Calculated properties

With PET-OMat-S (machine-learned potential), we obtain for a silicon substitutional on phosphorus (Si_P) (site 6 of 7) in rhombohedral ordered In0.625Al0.375P0.875As0.125 (R3m) (1 of 28 replaced) a substitution energy of 1.51 eV. Calculations on a tin substitutional on indium (Sn_In) (site 3 of 3) in triclinic ordered CuIn0.75Al0.25Se2 (P1) (1 of 6 replaced) with DFT-HSE06 (remark: doubtful) yield a substitution energy of 1.63 eV. With DFT-PBEsol, we obtain for a cadmium substitutional on nickel (Cd_Ni) in tetragonal NiPtFe2N (P4/mmm) (1 of 6 replaced) a substitution energy of 1.52 eV. Calculations on Bi substituting for Si (site 1 of 4) in Ge3Si (P3m1) (1 in 12) with DFT-r2SCAN yield a substitution energy of 1.32 eV.